Calculated properties

1. AlN(0001) surface with three F atoms per four surface Al atoms, surface Al atom (bonded to 3 N and F; 1.8 Å below the adsorbate-free surface's top heavy atom) beside reacted AlMe2Cl (split into C2H6Al (on Al and F) and Cl (on Al)), areal coverage of 1.00 per square nanometer: r2SCAN+rVV10 (remark: the slab has an unscreened polarization field; other products may be lower) shortest bond length Al-N 1.86 Å, longest bond length Al-N 1.91 Å, bond length Al-F 1.93 Å
2. bare NiAl(110), Al atom (bonded to 3 N, and to Ni of the surface) of intact adsorbed Al(NMe2)3, coverage 1.08 per nm²: r2SCAN+rVV10 shortest bond length Al-N 1.81 Å, longest bond length Al-N 1.99 Å, bond length Al-Ni (to the surface) 2.37 Å, height above the adsorbate-free surface's top heavy atom 2.1 Å